Relaxed structures from a DFT study of these cases:
- the reaction Hf(HCOO)* + F* + HCOOH(g) → Hf(HCOO)2* + HF(g) at a top Hf atom (originally bonded to 6 F) on amorphous HfOF2
- the reaction Hf(HCOO)2* + 2 F* → Hf vacancy + HfF2(HCOO)2(g) at a top Hf atom (originally bonded to 6 F) on amorphous HfOF2
- the reaction Hf* + 4 F* → Hf vacancy + HfF4(g) at a top Hf atom (originally bonded to 6 F) on amorphous HfOF2
- the reaction Hf* + 4 F* + 2 HCOOH(g) → Hf vacancy + HfF2(HCOO)2(g) + 2 HF(g) at a top Hf atom (originally bonded to 6 F) on amorphous HfOF2
- a top Hf atom (originally bonded to 6 F) carrying 1 HCOO (the surface has 1 F fewer) on amorphous HfOF2
- a top Hf atom (originally bonded to 6 F) carrying 2 HCOO (the surface has 2 F fewer) on amorphous HfOF2

They can include metastable forms and reference structures, such as a clean host or a free molecule. Learned potentials proposed many of the starting structures, and made any amorphous part.

A slab (C2F50H2Hf26O30), relaxed in r2SCAN+rVV10 with the first 36 atoms held:
110
Lattice="11.8 0 0 0 11.8 0 0 0 32.5" pbc="T T F"
F 8.302 3.018 6
F 3.425 2.494 6.614
F 1.346 1.052 7.099
F 0.21 4.776 7.08
F 6.943 0.965 7.198
F 10.165 1.207 7.404
F 5.303 10.45 7.397
O 11.278 10.572 7.471
O 2.032 9.123 7.688
Hf 8.49 2.426 7.787
F 11.496 7.227 7.981
Hf 2.991 1.745 8.289
F 5.58 5.36 8.307
F 3.144 11.524 8.331
F 10.253 3.521 8.374
Hf 11.736 0.439 8.486
Hf 0.27 9.194 8.462
Hf 3.799 9.376 8.499
O 4.122 7.472 8.623
O 7.626 3.801 8.783
Hf 11.379 5.32 8.775
F 4.939 1.356 8.904
F 7.758 10.149 8.856
Hf 6.371 11.631 8.862
F 3.465 3.66 9.016
F 1.748 5.72 8.99
F 9.46 5.774 9.131
O 8.056 1.02 9.328
O 1.35 1.747 9.431
Hf 3.831 5.732 9.371
F 10.28 8.85 9.618
Hf 7.201 5.455 9.745
O 7.505 7.398 9.68
O 0.691 10.729 9.743
O 5.174 10.18 9.813
O 10.751 1.074 10.111
F 0.075 4.118 10.302
F 2.788 9.308 10.311
Hf 8.445 8.864 10.49
F 11.424 6.543 10.593
O 5.4 5.414 10.713
F 6.382 0.138 10.899
Hf 8.946 1.068 11.035
F 9.252 10.879 11.049
Hf 0.371 2.285 11.226
F 3.149 6.29 11.192
F 3.433 11.631 11.287
F 7.325 2.465 11.487
F 8.038 5.103 11.549
F 9.913 2.741 11.612
F 4.873 8.101 11.613
O 2.209 2.95 11.732
O 0.498 8.764 11.833
O 7.07 9.547 11.768
Hf 1.537 10.425 11.78
Hf 5.051 10.301 11.869
O 0.711 0.526 12.114
F 4.863 2.438 12.132
O 9.237 8.083 12.173
Hf 4.94 6.223 12.534
Hf 11.175 7.301 12.5
F 8.079 0.671 12.852
O 3.254 9.857 12.909
O 10.102 5.503 13.123
O 6.77 6.804 13.147
F 5.516 0.209 13.16
O 11.787 2.739 13.24
F 6.23 4.317 13.158
Hf 6.543 2.034 13.327
Hf 3.244 2.997 13.295
O 0.773 5.961 13.336
O 3.65 4.909 13.406
Hf 7.499 8.683 13.568
O 5.624 9.443 13.741
Hf 8.136 5.336 13.82
O 0.79 10.649 13.799
F 8.173 3.138 13.895
F 8.761 10.273 13.952
O 4.032 7.203 14.085
F 10.181 0.459 14.211
Hf 0.376 0.83 14.15
F 2.374 1.379 14.291
Hf 11.435 4.475 14.255
F 11.224 8.251 14.381
F 4.978 2.43 14.569
F 1.83 3.873 14.64
Hf 2.373 6.104 14.717
F 8.631 7.247 14.66
Hf 3.821 9.084 14.657
F 7.285 0.879 15.095
O 1.962 8.085 15.097
F 9.701 4.571 15.317
F 7.173 5.154 15.458
Hf 0.634 9.563 15.545
O 11.411 2.437 15.67
O 7.309 9.568 15.723
Hf 8.815 11.418 15.709
F 0.479 5.548 15.788
F 2.664 10.368 15.764
F 10.352 10.142 15.956
F 0.518 11.729 15.995
O 5.207 9.049 16.332
F 3.154 5.576 16.367
C 10.481 2.287 16.518
O 9.739 1.282 16.611
C 6.351 9.477 16.575
H 10.305 3.104 17.225
F 0.623 9.249 17.424
F 8.23 11.226 17.502
H 6.58 9.82 17.588

A slab (C2F50H2Hf26O30), relaxed in r2SCAN+rVV10 with the first 36 atoms held:
110
Lattice="11.8 0 0 0 11.8 0 0 0 32.5" pbc="T T F"
F 8.302 3.018 6
F 3.425 2.494 6.614
F 1.346 1.052 7.099
F 0.21 4.776 7.08
F 6.943 0.965 7.198
F 10.165 1.207 7.404
F 5.303 10.45 7.397
O 11.278 10.572 7.471
O 2.032 9.123 7.688
Hf 8.49 2.426 7.787
F 11.496 7.227 7.981
Hf 2.991 1.745 8.289
F 5.58 5.36 8.307
F 3.144 11.524 8.331
F 10.253 3.521 8.374
Hf 11.736 0.439 8.486
Hf 0.27 9.194 8.462
Hf 3.799 9.376 8.499
O 4.122 7.472 8.623
O 7.626 3.801 8.783
Hf 11.379 5.32 8.775
F 4.939 1.356 8.904
F 7.758 10.149 8.856
Hf 6.371 11.631 8.862
F 3.465 3.66 9.016
F 1.748 5.72 8.99
F 9.46 5.774 9.131
O 8.056 1.02 9.328
O 1.35 1.747 9.431
Hf 3.831 5.732 9.371
F 10.28 8.85 9.618
Hf 7.201 5.455 9.745
O 7.505 7.398 9.68
O 0.691 10.729 9.743
O 5.174 10.18 9.813
O 10.751 1.074 10.111
F 0.123 4.16 10.286
F 2.786 9.316 10.309
Hf 8.434 8.887 10.49
F 11.445 6.585 10.561
O 5.411 5.435 10.743
F 6.311 0.14 10.909
F 9.141 10.88 10.957
Hf 8.95 1.122 11.102
Hf 0.346 2.302 11.183
F 3.147 6.293 11.199
F 3.447 11.619 11.206
F 9.813 2.923 11.349
F 7.237 2.505 11.486
F 8.051 5.058 11.542
O 2.16 3.109 11.693
F 4.826 8.127 11.676
Hf 1.547 10.539 11.731
O 7.043 9.503 11.792
O 0.553 8.798 11.856
Hf 5.065 10.314 11.868
O 0.953 0.66 12.121
F 4.75 2.515 12.146
O 9.227 8.064 12.194
Hf 11.232 7.342 12.449
Hf 4.888 6.233 12.564
F 10.289 0.694 12.713
F 7.861 0.672 12.843
O 3.237 9.965 12.938
O 10.119 5.475 13.006
O 11.682 2.876 13.119
O 6.772 6.757 13.146
F 5.398 0.228 13.17
Hf 6.421 2.072 13.31
Hf 3.08 3.016 13.308
F 6.188 4.362 13.336
O 0.73 6.018 13.37
O 3.601 4.939 13.463
Hf 8.264 5.305 13.593
Hf 7.545 8.632 13.581
O 0.471 10.733 13.674
F 8.154 3.206 13.79
O 5.672 9.419 13.842
F 8.706 10.366 13.858
Hf 11.787 0.967 14.092
O 4.004 7.256 14.124
F 2.042 1.509 14.317
Hf 11.389 4.462 14.323
F 11.15 8.289 14.348
F 4.819 2.434 14.556
F 1.74 3.987 14.668
Hf 2.321 6.17 14.73
F 8.586 7.024 14.69
Hf 3.81 9.165 14.661
F 9.798 0.647 15.101
F 7.188 1.206 15.09
O 1.911 8.184 15.089
F 9.496 4.647 15.231
Hf 0.586 9.693 15.313
F 11.433 2.647 15.474
F 7.684 9.225 15.643
F 2.495 10.511 15.607
Hf 8.236 11.285 15.694
F 0.389 5.644 15.81
F 0.348 11.765 15.908
O 10.117 10.074 16.128
O 6.165 11.093 16.26
F 3.071 5.693 16.417
O 4.727 9.432 16.57
C 5.633 10.203 16.969
C 10.546 9.703 17.269
O 11.731 9.308 17.373
F 8.516 11.584 17.551
H 5.966 10.085 18.01
H 9.888 9.742 18.14

A slab (C2F50H2Hf26O30), relaxed in r2SCAN+rVV10 with the first 36 atoms held:
110
Lattice="11.8 0 0 0 11.8 0 0 0 32.5" pbc="T T F"
F 8.302 3.018 6
F 3.425 2.494 6.614
F 1.346 1.052 7.099
F 0.21 4.776 7.08
F 6.943 0.965 7.198
F 10.165 1.207 7.404
F 5.303 10.45 7.397
O 11.278 10.572 7.471
O 2.032 9.123 7.688
Hf 8.49 2.426 7.787
F 11.496 7.227 7.981
Hf 2.991 1.745 8.289
F 5.58 5.36 8.307
F 3.144 11.524 8.331
F 10.253 3.521 8.374
Hf 11.736 0.439 8.486
Hf 0.27 9.194 8.462
Hf 3.799 9.376 8.499
O 4.122 7.472 8.623
O 7.626 3.801 8.783
Hf 11.379 5.32 8.775
F 4.939 1.356 8.904
F 7.758 10.149 8.856
Hf 6.371 11.631 8.862
F 3.465 3.66 9.016
F 1.748 5.72 8.99
F 9.46 5.774 9.131
O 8.056 1.02 9.328
O 1.35 1.747 9.431
Hf 3.831 5.732 9.371
F 10.28 8.85 9.618
Hf 7.201 5.455 9.745
O 7.505 7.398 9.68
O 0.691 10.729 9.743
O 5.174 10.18 9.813
O 10.751 1.074 10.111
F 0.105 4.146 10.286
F 2.8 9.3 10.314
Hf 8.437 8.898 10.432
F 11.413 6.562 10.573
O 5.391 5.437 10.716
F 6.343 0.126 10.917
F 9.15 10.889 10.988
Hf 8.943 1.116 11.118
Hf 0.333 2.297 11.194
F 3.134 6.291 11.202
F 3.461 11.594 11.226
F 9.84 2.906 11.388
F 7.245 2.431 11.466
F 8.005 5.076 11.557
O 2.137 3.11 11.662
F 4.841 8.114 11.672
O 7.05 9.538 11.74
Hf 1.565 10.478 11.725
O 0.543 8.77 11.786
Hf 5.055 10.302 11.871
O 0.958 0.621 12.091
F 4.689 2.438 12.103
O 9.228 8.157 12.166
Hf 4.857 6.184 12.547
Hf 11.198 7.347 12.457
F 10.293 0.715 12.717
F 7.887 0.649 12.98
O 3.26 9.913 12.956
F 6.117 4.295 13.123
O 10.075 5.559 13.078
O 6.729 6.752 13.103
F 5.404 0.213 13.172
O 11.733 2.822 13.193
Hf 6.371 2.096 13.282
Hf 3.04 2.997 13.29
O 0.753 6.033 13.345
Hf 7.516 8.569 13.441
O 3.563 4.908 13.454
F 8.138 3.167 13.738
O 0.586 10.649 13.655
Hf 8.111 5.29 13.776
O 5.699 9.393 13.837
Hf 0.079 0.813 14.028
O 4.011 7.211 14.119
Hf 11.383 4.534 14.212
F 2.078 1.454 14.313
F 11.189 8.345 14.307
F 4.761 2.459 14.511
F 8.584 7.204 14.639
F 1.719 3.939 14.692
Hf 3.861 9.109 14.678
Hf 2.336 6.127 14.759
F 8.295 9.962 14.762
F 10.082 11.623 14.923
F 6.995 1.372 15.172
O 1.969 8.124 15.17
F 9.626 4.61 15.266
F 7.095 5.104 15.39
Hf 0.671 9.649 15.374
O 11.067 2.368 15.553
F 2.617 10.433 15.705
F 0.385 5.607 15.783
Hf 8.298 11.728 15.846
F 0.521 11.748 15.886
O 6.362 10.952 16.259
F 3.082 5.619 16.432
C 10.205 2.415 16.478
O 4.94 9.276 16.536
O 9.209 1.66 16.591
F 11.284 9.417 16.844
C 5.913 9.969 16.911
H 10.316 3.192 17.239
F 8.721 10.985 17.515
H 6.394 9.705 17.862

A slab (C2F50H2Hf26O30), relaxed in r2SCAN+rVV10 with the first 36 atoms held:
110
Lattice="11.8 0 0 0 11.8 0 0 0 32.5" pbc="T T F"
F 8.302 3.018 6
F 3.425 2.494 6.614
F 1.346 1.052 7.099
F 0.21 4.776 7.08
F 6.943 0.965 7.198
F 10.165 1.207 7.404
F 5.303 10.45 7.397
O 11.278 10.572 7.471
O 2.032 9.123 7.688
Hf 8.49 2.426 7.787
F 11.496 7.227 7.981
Hf 2.991 1.745 8.289
F 5.58 5.36 8.307
F 3.144 11.524 8.331
F 10.253 3.521 8.374
Hf 11.736 0.439 8.486
Hf 0.27 9.194 8.462
Hf 3.799 9.376 8.499
O 4.122 7.472 8.623
O 7.626 3.801 8.783
Hf 11.379 5.32 8.775
F 4.939 1.356 8.904
F 7.758 10.149 8.856
Hf 6.371 11.631 8.862
F 3.465 3.66 9.016
F 1.748 5.72 8.99
F 9.46 5.774 9.131
O 8.056 1.02 9.328
O 1.35 1.747 9.431
Hf 3.831 5.732 9.371
F 10.28 8.85 9.618
Hf 7.201 5.455 9.745
O 7.505 7.398 9.68
O 0.691 10.729 9.743
O 5.174 10.18 9.813
O 10.751 1.074 10.111
F 0.098 4.164 10.3
F 2.793 9.279 10.307
Hf 8.43 8.897 10.452
F 11.396 6.558 10.564
O 5.394 5.442 10.712
F 6.301 0.155 10.898
F 9.177 10.885 10.981
Hf 8.947 1.104 11.12
Hf 0.354 2.317 11.17
F 3.15 6.304 11.199
F 3.435 11.58 11.2
F 9.865 2.869 11.447
F 7.282 2.473 11.47
O 2.169 3.092 11.635
F 8.003 5.105 11.563
F 4.863 8.127 11.674
Hf 1.555 10.45 11.709
O 0.539 8.742 11.774
O 7.052 9.568 11.772
Hf 5.039 10.301 11.864
O 0.943 0.612 12.053
F 4.725 2.463 12.082
O 9.229 8.18 12.183
Hf 11.181 7.327 12.446
Hf 4.899 6.191 12.549
F 7.839 0.618 12.862
F 10.234 0.631 12.921
O 3.241 9.897 12.928
F 5.33 0.2 13.134
F 6.125 4.369 13.128
O 10.052 5.56 13.094
O 6.744 6.823 13.133
O 11.766 2.825 13.157
Hf 6.383 2.046 13.269
Hf 3.074 3.006 13.268
O 0.733 6.011 13.328
O 3.57 4.91 13.429
Hf 7.539 8.661 13.505
O 0.568 10.63 13.627
F 8.063 3.157 13.828
Hf 8.084 5.328 13.806
O 5.681 9.407 13.898
Hf 0.16 0.821 13.96
O 3.991 7.204 14.087
Hf 11.363 4.521 14.215
F 2.14 1.424 14.286
F 11.15 8.328 14.301
F 4.779 2.482 14.491
F 1.726 3.914 14.668
Hf 2.331 6.099 14.731
F 8.593 7.26 14.664
Hf 3.826 9.085 14.657
F 8.219 10.184 14.762
F 6.857 1.131 15.08
O 1.945 8.094 15.131
F 9.612 4.588 15.268
Hf 0.642 9.591 15.35
F 7.089 5.178 15.429
O 11.104 2.345 15.479
O 9.589 0.787 15.733
F 2.558 10.436 15.663
F 0.386 5.592 15.761
F 0.296 11.678 15.814
C 10.048 1.929 16.024
F 3.071 5.598 16.404
Hf 7.83 11.589 16.385
O 4.677 8.924 16.64
O 5.955 10.722 16.624
H 9.52 2.565 16.741
F 11.372 9.33 16.894
C 5.537 9.654 17.167
F 8.589 10.248 17.48
F 7.688 1.104 17.736
H 5.95 9.361 18.14
